{"compound": "SrCa2Zn2Si2", "space_group": "R-3m", "method": "r2SCAN", "density of states within about 0.4 eV of the Fermi level [states/eV per atom]": 0.393}
{"compound": "Zn4Cu2AuNi", "space_group": "R-3m, No. 166", "system": "V(Au)⁰, 32-atom supercell", "method": "r2SCAN", "density of states within about 0.4 eV of the Fermi level [states/eV per atom]": 0.291}